| compound | symmetry | case | method | remark | result |
|---|---|---|---|---|---|
| SrSc2S4 | Pnma | Sc_Sr + Sr_Sc antisite pair, charge: 0 | r2SCAN | - | total energy change on exchanging the positions of two nearby atoms 2.42 eV |
| baddeleyite (ZrO2) | - | substitutional Cl on the O site complexed with substitutional Sc on the Zr site (ClO–ScZr) | PBE0 | the host may rearrange around Cl_O–Sc_Zr(+4); the host may rearrange around Cl_O(+3); the host may rearrange around Sc_Zr(+1) | binding energy ((Cl_O–Sc_Zr)[+4] from Cl_O[+3] + Sc_Zr[+1], positive means attraction) 1.01 eV |
| Mg2PN3 | Cmc21 | (100)-oriented surface, outermost layer Mg, subsurface N, from the bulk band edges | HSE06 | - | VBM depth below vacuum 4.30 eV |
| Ba3Si4 | P42/mnm | (100)-oriented surface, outermost layer Si, subsurface 3 Si, Ba and 4 Ba | r2SCAN | - | surface energy γ 0.68 J/m2 |